DFT results

Crystal  Symmetry  Theory  Remark  Highest Γ-point phonon frequency [cm-1]
HoSeF  #62  DFT-r2SCAN  without LO-TO splitting  475
Ba4SbPO  #107  r²SCAN+rVV10  without LO-TO splitting  272
ordered W0.5Mo0.5Te2  #187  r²SCAN+rVV10  without LO-TO splitting  292
Cu4TiS4  I-42m  DFT-r2SCAN  without LO-TO splitting  440